Calculated properties

| compound | symmetry | system | theory | lattice parameter along the a axis [Å] | density ρ [g/cc] | average nearest-neighbor distance ⟨dNN⟩ [Å] | shortest Li–neighbor distance in the first coordination shell [Å] | d_max from Li to its first coordination shell [Å] | relative volume change [%] | experiment |
|---|---|---|---|---|---|---|---|---|---|---|
| antifluorite Li2Se | Fm-3m | P = 8 GPa | PBEsol | 5.661 | 3.400 | 2.451 | 2.451 | 2.451 | -15.07 | Li2Se (Fm-3m) at ambient pressure: density 2.91 g/cm³; Li2Se (antifluorite, Fm-3m) at ambient pressure: a = 6.002 Å |